First-principles data

[rev-vdW-DF2] reaction SiH3SiH2* → SiH3* + SiH2* on Si-terminated IrSi(011) (axes b < a < c) precovered with 10.2 F per nm², 1.57 nm² cell (remark: this method missed its lab check on clean surfaces' barriers; the surface itself rearranges; the layer rearranges into a lower form than its reference; an adsorbed state may be short-lived; the layer has a lower arrangement that the search missed; counts from the reactant's rearranged layer; the top may be too high, as its layer is in a higher form than the reactant's; the search may have missed a lower arrangement of the layer; may include a further rebuilding of the surface; the barrier may be far too high, as the top wasn't joined to the reactant; no saddle, as the path falls straight to the products): E_max(proposed path) − E(adsorbed reactant) = 1.54 eV